Calculated properties

[r2SCAN meta-GGA] hexagonal Ti₄ZnGeN₂ (P6̄m2): shortest Ti–N bond length = 2.06 Å, shortest Ti–Ge bond length = 2.70 Å, shortest Ti–Zn bond length = 2.80 Å
[r2SCAN meta-GGA] Ba2Au6InAl (C2/m): shortest Au–Al bond length = 2.53 Å, shortest Au–In bond length = 2.71 Å, shortest Ba–Au bond length = 3.50 Å
[r2SCAN meta-GGA] orthorhombic MnFe₁₄Zn (Cmmm): shortest Fe–Fe distance = 2.43 Å, shortest Fe–Zn bond length = 2.50 Å, shortest Mn–Fe bond length = 2.50 Å
[r2SCAN meta-GGA] tetragonal SrPt₄In₆ (I4̄2m): shortest Pt–In bond length = 2.64 Å, shortest Sr–Pt bond length = 3.32 Å